LAK on r2SCAN geometries predicts that an O atom (bonded to 3 In and 1 Zn; 2.99 Å from the defect) at interstitial H (charge -1; as a hydroxyl; nearest metals In at 2.6 Å, In at 2.6 Å, In at 2.8 Å, In at 2.9 Å and Zn at 2.9 Å) in amorphous In-Ga-Zn-O (In:Ga:Zn = 10:1:1) (remark: such values missed their lab check; a learned potential made the glass; metals trap two of the electrons, and in HSE06 such forms are almost never as stable as charge +1; includes a lasting rearrangement of the glass) has a quadrupole coupling C_Q of ¹⁷O of -2.41 MHz.
r2SCAN+rVV10 predicts that an isolated slab with 6 metal-atom layers built from bulk P42/nmc Hf0.5Zr0.5O2 in the (101) orientation (indexed on a 3.6 × 3.6 × 5.2 Å cell, Hf and Zr in alternate planes, bare, doped with 1 Y for Hf and 1 interstitial H per 45 Å² cell, dopants in the outermost cation layer) (remark: not checked against measurements) has a mean change on doping in the bond vectors of cation layer 1 (counted from the face near the dopants) of 0.23 Å, a mean change on doping in the bond vectors of cation layer 2 (counted from the face near the dopants) of 0.09 Å, a mean change on doping in the bond vectors of cation layer 3 (counted from the face near the dopants) of 0.03 Å, a mean change on doping in the bond vectors of cation layer 4 (counted from the face near the dopants) of 0.01 Å, a mean change on doping in the bond vectors of cation layer 5 (counted from the face near the dopants) of 0.01 Å and a mean change on doping in the bond vectors of cation layer 6 (counted from the face near the dopants) of 0.01 Å.
HSE06 at r2SCAN's lattice predicts that the vacancy–H complex (V_Te–H_i) in cadmium telluride (CdTe) (charge +1, C2v symmetry, local vibrational mode: the highest of 3, an asymmetric Cd-H-Cd stretch) (remark: rough, as the stretch pulls hard on its neighbours) has a harmonic wavenumber (64-site cell, one k-point) of 1106 cm-1.
PBEsol on HSE06 geometries gives Zn on La's site in hexagonal La2O3 (space group P-3m1) (charge +2, spin 3/2, about C3v symmetry, nucleus: La with 7 O at 2.32 to 2.78 Å, 5.33 Å from the atom with the most spin, mean of 3 alike) (remark: a lower, rearranged state exists; the ground state is unsure) a net spin on the atom (in its Voronoi cell) of 0.002 electrons.
ωB97M-V/SMD//B3LYP-D4 gives the intermediate in the aqueous cleavage of the Si-O bond of Si(OH)2-O in the ring Si(OH)2O(SiH2O)2 (a cluster model of strained SiO2) by water (helped by NH3) (3 further explicit waters, etchant at 1 mol/L, associative path; at this point: adduct) a Si-O Wiberg bond order (bond to the leaving group) of 0.65, an intrinsic atomic orbital charge on the central Si of 1.85 e and an intrinsic atomic orbital charge on the leaving O of -1.02 e.
B3LYP-D4/C-PCM gives the third transition state in the aqueous oxidation of the Si-Ge bond of SiF3-Ge(SiH3)3 (a cluster model of SiGe) by peracetic acid (3 further explicit waters, etchant at 1 mol/L, multistep oxidation; at this point: Ge-O forms, Si-Ge breaks and O-O breaks) a Si-Ge distance (bond to the leaving group) of 2.476 Å and a magnitude of the imaginary frequency of 447 cm-1.
r2SCAN+rVV10 gives the etch step (*O)2SiF2 + F(g) → (*O)SiF3 + *O• (F• breaking the Si-O back bond, from the Si side; once the site has reacted with 1 HF) on amorphous SiO2 with 4.1 F per nm² (at a site where one Si atom starts bonded to F at 1.56, F at 1.57, O at 1.60, O at 1.60 Å, 1.45 nm² cell) (remark: this method missed its lab check on barriers; no saddle was found; one patch of a glass that a learned potential made; one site of one small amorphous model; semilocal DFT tends to lower or remove radicals' barriers; the barrier from the intact adsorbed state is unknown; the surface is metastable, as it has a lower form) an activation barrier (from the start of the path) of 0.00 eV.
optB86b-vdW gives a bilayer of boron phosphide on MoSSe (Se-Mo-S from the bottom) sliding from AbA Ba to AbA Cb stacking (sites lettered from the bottom, anions in capitals, strained to a common lattice) (remark: not checked against measurements; sensitive to the choice of valence shells) an interlayer binding energy (in AbA Cb stacking) of 25.45 meV/Å², a sliding barrier (out of AbA Cb stacking) of 28.91 meV per unit cell, a sliding barrier per area (out of AbA Cb stacking) of 3.224 meV/Å², a sliding barrier (out of AbA Ba stacking) of 0.43 meV per unit cell and a peak interlayer shear stress (out of AbA Cb stacking) of 598 MPa.
r2SCAN gives an In atom (bonded to 5 O and 1 H; to 5 O without the defect; 1.85 Å from the defect) at interstitial H (charge -1; as H on metal; nearest metals Zn at 1.6 Å, In at 1.9 Å, In at 3.1 Å, In at 3.3 Å and Zn at 3.5 Å) in amorphous In-Ga-Zn-O (In:Ga:Zn = 2:1:3) (remark: not checked against measurements; a learned potential made the glass; usually not the lowest form at this charge; without the cell's charged background, about 0.2 eV higher per unit of positive charge; with the core hole its sign may differ) an initial-state In 1s binding-energy shift (relative to its element's mean in the defect-free film) of -0.16 eV and an initial-state In 1s binding-energy shift (relative to the same atom without the defect) of 0.02 eV.
r2SCAN with semicore states predicts that an O atom (bonded to 1 In and 2 Ga at 1.82 to 2.19 Å) in amorphous In-Ga oxide (In:Ga = 1:5) (defect-free, quenched sample 4) (remark: such values missed their lab check; a learned potential made the glass) has a quadrupole coupling C_Q of ¹⁷O of 5.79 MHz.
HSE06 predicts that an Al vacancy near the interface of SiO2 on polar Al0.25Ga0.75N surfaces (3.1 Å into the Al0.25Ga0.75N from interface 1, the metal face, (0001), of Al0.25Ga0.75N against SiO2, at a site bonded to 4 N, Fermi level at the VBM of Al0.25Ga0.75N, against fcc Al) (remark: one site in one model; the defect moves or rebonds away from this site; not converged with the cell's size; an unsure charge correction; a hybrid's energy for a metal is a doubtful reference; not checked against measurements) has a formation energy (charge +4) of 6.13 eV.
r2SCAN predicts that a Ga atom (bonded to 4 O; 3.43 Å from the defect) at an O vacancy (charge 0; the missing O was bonded to 3 Ga; nearest metals Ga at 1.6 Å, Ga at 2.0 Å, Ga at 2.1 Å, In at 3.3 Å and Ga at 3.4 Å) in amorphous In-Ga mixed oxide with a molar In-to-Ga ratio of 1:2 (remark: such values missed their lab check; a learned potential made the glass; includes a lasting rearrangement of the glass) has a quadrupole coupling C_Q of ⁷¹Ga of 19.7 MHz and a field-gradient asymmetry η of 0.51.
r2SCAN predicts that a Zn atom (neighbours O at 1.85, 1.91 and 1.94 Å; nearest metal Zn at 3.28 Å; 2.68 Å from the defect) at an O vacancy (charge +2; the missing O was bonded to 3 In and 1 Zn; nearest metals In at 2.2 Å, In at 2.3 Å, Zn at 2.7 Å, In at 2.7 Å and In at 3.4 Å) in amorphous In-Zn mixed oxide with a molar In-to-Zn ratio of 5:1 (remark: such values missed their lab check; a learned potential made the glass) has a quadrupole coupling C_Q of ⁶⁷Zn of 55.0 MHz and a field-gradient asymmetry η of 0.17.
r2SCAN-D4//ωB97X-D3(BJ) gives the gas-phase dissociative ionization e⁻ + SnMe(NMe2)3 → SnMe(NMe2)2 + NMe2⁺ (rearranged) + 2 e⁻ (remark: not checked against measurements) a thermochemical threshold energy at 0 K of 8.08 eV.
r2SCAN predicts that the (11-20) surface of SiC (space group P63mc) (4H polytype, 15.4 Å slab, relaxed in the 1×1 cell, cut between atomic planes 1.54 Å apart, with Si and C outermost on both sides) (remark: may be a surface state) has a depth of the highest filled level below the vacuum level of 5.72 eV.
r2SCAN gives Zn2SnO4 (P4122) doped to 3.1×10²¹ cm⁻³ with Ta on the Zn sublattice (12.5% of sites) (q = 0 dopants repeated periodically, site bonded to 6 O, r2SCAN lattice constants of the undoped host, site point group 1) (remark: not checked against measurements) a mean linear lattice strain if the cell were freed of 1.079 %, a lattice strain along c if the cell were freed of 1.824 %, a lattice strain perpendicular to c if the cell were freed of 0.706 %, a linear lattice strain per dopant density of 3.49 Å³ and a calculated change in the band gap from the dopants' lattice strain alone of -0.157 eV.
harmonic transition-state theory on rev-vdW-DF2 predicts that the reaction Ru(acac)3* + O* → Ru(CH3C(O)CHC(CH2)O)(acac)2* + OH* on Ru(0001) precovered with 5.0 O per nm² (1.59 nm² cell, acac: acetylacetonate) (remark: this method missed its lab check on clean surfaces' barriers; may be too fast, as any rise to the separated fragments isn't counted) has a log10 of the forward rate constant in s⁻¹ (200 °C, per site at unit coverages) of 3.4, a log10 of the forward rate constant in s⁻¹ (300 °C, per site at unit coverages) of 5.0 and a log10 of the forward rate constant in s⁻¹ (400 °C, per site at unit coverages) of 6.2.
HSE06 ΔSCF on r2SCAN geometries predicts that the S–S complex (S_N–S_N) in aluminum nitride (AlN) (charge 0, atom: Al with 2 N at 1.86 to 1.87 Å, 2 S at 2.22 to 2.42 Å and 2 Al at 2.45 to 2.63 Å, 2.2 Å from the defect) (remark: such values missed their lab check, which had only other elements) has a core-level Al 2p binding-energy shift (relative to the perfect crystal) of -1.31 eV.
r2SCAN gives an O atom (bonded to 2 In and 2 Ga; to 2 In and 1 Ga without the defect; 3.85 Å from the defect) at interstitial H (charge -1; as H on metal; nearest metals Ga at 1.8 Å, In at 1.9 Å, In at 3.0 Å, In at 3.6 Å and In at 3.7 Å) in amorphous In-Ga mixed oxide with a molar In-to-Ga ratio of 1:1 (remark: such values missed their lab check; a learned potential made the glass; usually not the lowest form at this charge; includes a lasting rearrangement of the glass) a quadrupole coupling C_Q of ¹⁷O of -1.23 MHz and a field-gradient asymmetry η of 0.26.
r2SCAN+rVV10 gives one Kr atom in amorphous phase of LaAlO3 (lowest-energy solute site in one amorphous cell, centred 2.11 Å from the nearest atom of the solute-free host, minimum solute–host separation r(Kr–O) = 2.89 Å) (remark: not checked against measurements; a learned potential made the glass; bonds of the glass change; counted from a lower form of the glass) a solution energy (from the free gas, negative if bound) of 0.85 eV and a zero-point correction to the solution energy of 0.02 eV.
transition-state theory on r2SCAN+rVV10 with RPBE's prefactor predicts that the isolated Cr adatom on Co(0001) at an A step (square microfacet) (remark: this method missed its lab check on barriers; functionals disagree on its spin; only a scale, as the barrier is under 3 kT) has a rate per path of hopping on the terrace (100 °C) of 1.1e+11 s⁻¹, a rate per path of hopping on the terrace (250 °C) of 2.5e+11 s⁻¹ and a rate per path of hopping on the terrace (400 °C) of 3.9e+11 s⁻¹.
r2SCAN+rVV10 predicts that the band of the scissor of NH2 bonded to Hf and N (mixed with the scissor of NH2 bonded to Hf and Si; one mode per cell) at the reacting site after the step N-HfCl3* + N2H4 → N-HfCl2(NHNH2)* + HCl (earlier: HfCl4 binds at N-H and loses Cl as HCl) on β-Si3N4(0001) with 6.0 NH2/nm² and 6.0 NH/nm² (computational cell 1.5 nm² in area) (remark: not checked against measurements; the product may have lower forms) has an infrared intensity (per cell, field normal to the surface) of 7.3 km/mol.
binary-encounter-Bethe (BEB) theory on G0W0 levels//ωB97X-D3(BJ) gives gaseous GeH3 (name: germyl radical) (remark: not checked against measurements) an electron-impact ionization rate coefficient (Maxwellian electrons, kT = 2 eV) of 2.7e-16 m³/s, an electron-impact ionization rate coefficient (Maxwellian electrons, kT = 3 eV) of 1.8e-15 m³/s, an electron-impact ionization rate coefficient (Maxwellian electrons, kT = 5 eV) of 1e-14 m³/s and an electron-impact ionization rate coefficient (Maxwellian electrons, kT = 10 eV) of 4.6e-14 m³/s.
RPBE on r2SCAN geometries predicts that Hf diffusion via vacancies in orthorhombic titanium monosilicide (TiSi) (space group Pnma) (substituting for Ti, with an Ti vacancy partner, cell setting b < c < a) (remark: not checked against measurements) has a solute-vacancy binding energy (positive if they attract) of 0.04 eV.
r2SCAN predicts that cubic zirconium nitride (ZrN) (space group Fm-3m) (strained along the (111) plane normal, no lateral cell relaxation) (remark: past the first instability in r2SCAN) has a strain energy (at 18% tensile strain) of 421.8 meV/atom, a strain energy (at 21% tensile strain) of 554.4 meV/atom, a strain energy (at 24% tensile strain) of 699.6 meV/atom, a strain energy (at 27% tensile strain) of 856.0 meV/atom, a strain energy (at 30% tensile strain) of 1022.2 meV/atom and a strain energy (at 33% tensile strain) of 1196.7 meV/atom.
r2SCAN with semicore states predicts that an O atom (bonded to 4 In at 2.11 to 2.28 Å) in amorphous In-Ga-Zn-O (In:Ga:Zn = 5:1:3) (no defects, quench #5) (remark: such values missed their lab check; a learned potential made the glass) has a quadrupole coupling C_Q of ¹⁷O of 1.95 MHz.
r2SCAN on HSE06 geometries gives the Mn–Sc complex (Mn_Ga–Sc_Ga) in gallium nitride (GaN) (charge +1, spin 3/2, about Cs symmetry, nucleus: Sc with 4 N at 2.04 to 2.12 Å, part of the defect, 3.16 Å from the atom with the most spin) a net spin on the atom (in its Voronoi cell) of 0.011 electrons.
LDA predicts that a bilayer of GaSe-type Ga2SSe (S-Ga-Ga-Se from the bottom) on H-MoTe2 in AbA CbbC stacking (sites lettered from the bottom, anions in capitals, strained to a common lattice) (remark: not checked against measurements) has an energy relative to AbA BaaB stacking of 16.53 meV per unit cell, an interlayer spacing between the facing atomic planes of 3.210 Å, an electrostatic potential step (vacuum above minus below) of 216.2 mV, an interlayer shear mode of rigid layers of 13.8 cm-1 and an interlayer breathing mode of rigid layers of 23.0 cm-1.
transition-state theory with Eckart tunneling on r2SCAN-D4//ωB97X-D3(BJ) gives the gas-phase protolysis Ta(N(CH3)2)5 + CH3CH(CH3)OH → Ta(CH3CH(CH3)O)(N(CH3)2)4 + HN(CH3)2 (remark: the same calculation in ωB97M-V missed its lab check on rates; overstated, as the saddle lies below the reactants) a log10 of the rate constant in cm³ molecule⁻¹ s⁻¹ (100 °C, high-pressure limit) of -13.6, a log10 of the rate constant in cm³ molecule⁻¹ s⁻¹ (200 °C, high-pressure limit) of -14.3, a log10 of the rate constant in cm³ molecule⁻¹ s⁻¹ (300 °C, high-pressure limit) of -14.8 and a log10 of the rate constant in cm³ molecule⁻¹ s⁻¹ (400 °C, high-pressure limit) of -15.0.
r2SCAN on HSE06 geometries predicts that the Be–In complex (Be_Ga–In_Ga) in beta-gallium(III) oxide (space group C2/m) (charge 0, spin 1/2, on the Ga site with 4 O at a mean 1.84 Å and the Ga site with 6 O at a mean 2.00 Å, about C1 symmetry, nucleus: Ga with 6 O at 1.91 to 2.10 Å, 2.1 Å from the atom with the most spin) has a quadrupole coupling eQVzz/h of ⁶⁹Ga of 16.7 MHz and a net spin on the atom (in its Voronoi cell) of -0.007 electrons.
optB86b-vdW on r2SCAN geometries predicts that Os on the Cu site (Os_Cu) in tetragonal copper dialuminide (CuAl2) (space group I4/mcm) (element-rich limits at μi = μi(pure element) or where a vacancy formation energy reaches zero, other compounds neglected) (remark: not checked against measurements) has a solution energy (Cu-rich, Os from bulk Os) of -0.38 eV and a solution energy (Al-rich, Os from bulk Os) of -0.87 eV.
G0W0@ωB97X-D3(BJ)//ωB97X-D3(BJ) predicts that gaseous Ge(OH)(iPr-amd) (name: (N,N'-diisopropylacetamidinato)(hydroxo)germanium) (remark: not checked against measurements) has a binding energy of occupied level 27 (counted from the highest, with levels of like energy grouped) of 29.2 eV and a binding energy of occupied level 28 (counted from the highest, with levels of like energy grouped) of 29.5 eV.